First-principles data

HfO2 [P42/nmc], Ru replacing Hf
functional: DD-RSH-CAM
remark: this charge state isn't settled
minimum Ru–O interatomic distance in charge state +1: 1.90 Å
Ru dopant offset from the lattice site at q = +1: 0.45 Å
minimum Ru–O interatomic distance in charge state 0: 1.91 Å
Ru dopant offset from the lattice site at q = 0: 0.35 Å
minimum Ru–O interatomic distance in charge state -1: 2.03 Å
Ru dopant offset from the lattice site at q = -1: 0.32 Å